transition-state theory on r²SCAN+rVV10 gives the reaction Zr(NMe2)4 → Zr(NMe2)3* + NMe2* (Zr(NMe2)4 = tetrakis(dimethylamido)zirconium) at a full inhibitor layer of butanethiol (bound by BuSH → C4H9* + S* + ½ H2; 2.7 per nm²) on bare (110) face of tungsten (1.48 nm² cell, gas at 10 Pa) (remark: not checked against measurements; from a constrained structure, not a true saddle; the inhibitors move aside, over an unknown barrier; the top may be a constrained point on the way into the layer; with estimated vibrations) a log10(A / s⁻¹) for the reaction from the adsorbed state at 250 °C of 8.4 and a log10(k/s⁻¹) from the adsorbed state at 250 °C of 1.4.